DFT results

LiSbS₂ in No. 166 by PET-OMAD-S (machine-learned potential) → G_Hill 22.64 GPa, Hill-averaged Young's modulus 57.67 GPa, elastic constant C11 86.26 GPa, elastic constant C12 29.32 GPa, elastic constant C13 25.47 GPa, elastic constant C33 57.79 GPa
ordered In₀.₅Ga₀.₅S in No. 187 by MACE-MPA-0+D3(BJ) (machine-learned potential) → G_Hill 15.99 GPa, Hill-averaged Young's modulus 39.35 GPa, elastic constant C11 83.53 GPa, elastic constant C12 29.10 GPa, elastic constant C13 -3.04 GPa, elastic constant C33 37.00 GPa
Rh5CoAl6 in Cmmm by PET-OMat-S (machine-learned potential) → G_Hill 91.01 GPa, Hill-averaged Young's modulus 234.7 GPa, ν (Hill average) 0.289, polycrystalline longitudinal sound velocity 6.318 km s⁻¹, S-wave velocity of the polycrystalline material 3.439 km s⁻¹, θ_D from the mean sound velocity 483.0 K
NbNi₄ in No. 87 by MACE-MPA-0 (machine-learned potential) → G_Hill 84.22 GPa, Hill-averaged Young's modulus 222.6 GPa, elastic constant C11 291.0 GPa, elastic constant C12 153.8 GPa, elastic constant C13 172.1 GPa, elastic constant C33 293.9 GPa